Calculated properties

tetragonal LaZnAl₃ (I-4m2)
functional: r2SCAN
average imaginary part of the interband relative permittivity (800–2500 nm): 40

monoclinic Pd₈Zn₂In (C2/m)
functional: r2SCAN
average imaginary part of the interband relative permittivity (800–2500 nm): 41

tetragonal Zr₂IrAl₈ (P4/mmm)
functional: r2SCAN
average imaginary part of the interband relative permittivity (800–2500 nm): 28

tetragonal ZrV₂Al₄ (I4/mmm)
functional: r2SCAN
average imaginary part of the interband relative permittivity (800–2500 nm): 29

tetragonal Ta₄CoCu (P4/mcc)
functional: r2SCAN
average imaginary part of the interband relative permittivity (800–2500 nm): 45

hexagonal MnRhZn₆ (P-6m2)
functional: r2SCAN
average imaginary part of the interband relative permittivity (800–2500 nm): 36

monoclinic Y₂ScZrBi₄ (P2/m)
functional: r2SCAN+rVV10
average imaginary part of the interband relative permittivity (800–2500 nm): 11

tetragonal V₂CrRu (P4/mmm)
functional: r2SCAN
average imaginary part of the interband relative permittivity (800–2500 nm): 30

monoclinic LaPt₂GeSb (P2₁/m)
functional: r2SCAN
average imaginary part of the interband relative permittivity (800–2500 nm): 23

hexagonal Ti₄RhC₂S (P-6m2)
functional: r2SCAN
average imaginary part of the interband relative permittivity (800–2500 nm): 37

ZrTa2Sn (Cmcm)
functional: r2SCAN
average imaginary part of the interband relative permittivity (800–2500 nm): 32

monoclinic La₂NiSn₂ (C2/m)
functional: r2SCAN
average imaginary part of the interband relative permittivity (800–2500 nm): 26

hexagonal Hf₆RhIn₂ (P-62m)
functional: r2SCAN
average imaginary part of the interband relative permittivity (800–2500 nm): 27

orthorhombic Ag₂Au₇Al₂ (Imm2)
functional: r2SCAN
average imaginary part of the interband relative permittivity (800–2500 nm): 55

monoclinic ScZrC (P2₁/c)
functional: r2SCAN
average imaginary part of the interband relative permittivity (800–2500 nm): 23

tetragonal La₂Pd₃ZnSb₄ (P-4m2)
functional: r2SCAN
average imaginary part of the interband relative permittivity (800–2500 nm): 24

orthorhombic Cu₃Te₂S (Cmcm)
functional: r2SCAN
average imaginary part of the interband relative permittivity (800–2500 nm): 11

orthorhombic Sr₃Al₃Si₂ (Cmcm)
functional: r2SCAN
average imaginary part of the interband relative permittivity (800–2500 nm): 19

tetragonal Sc₂SbN (P4/nmm)
functional: r2SCAN
average imaginary part of the interband relative permittivity (800–2500 nm): 14

tetragonal Ca₂AgZn₄Si₃ (P-4m2)
functional: r2SCAN
average imaginary part of the interband relative permittivity (800–2500 nm): 16

tetragonal LaZn₄Ga₃ (P4/mmm)
functional: r2SCAN
average imaginary part of the interband relative permittivity (800–2500 nm): 30

monoclinic ScSnTe₃ (P2₁/m)
functional: r2SCAN+rVV10
average imaginary part of the interband relative permittivity (800–2500 nm): 6.9

monoclinic Nb₂PtS₆ (C2/m)
functional: r2SCAN+rVV10
average imaginary part of the interband relative permittivity (800–2500 nm): 3.1

orthorhombic Pt₂Sn (Pnma)
functional: r2SCAN
average imaginary part of the interband relative permittivity (800–2500 nm): 36

orthorhombic La₃Si₄ (Immm)
functional: r2SCAN
average imaginary part of the interband relative permittivity (800–2500 nm): 29

ScTiAl6 (P-6m2)
functional: r2SCAN
average imaginary part of the interband relative permittivity (800–2500 nm): 40

ZrPdGa (P63/mmc)
functional: r2SCAN
average imaginary part of the interband relative permittivity (800–2500 nm): 29

tetragonal LaCeSi (I4/mmm)
functional: r2SCAN
average imaginary part of the interband relative permittivity (800–2500 nm): 34

orthorhombic RuRh₆Pt₅ (Immm)
functional: r2SCAN
average imaginary part of the interband relative permittivity (800–2500 nm): 81

tetragonal Y₈InSe₄ (I4/m)
functional: r2SCAN+rVV10
average imaginary part of the interband relative permittivity (800–2500 nm): 29

orthorhombic Fe₃Ni₂Pd (Cmmm)
functional: r2SCAN
average imaginary part of the interband relative permittivity (800–2500 nm): 14

tetragonal YPd₂P₂ (I4/mmm)
functional: r2SCAN
average imaginary part of the interband relative permittivity (800–2500 nm): 20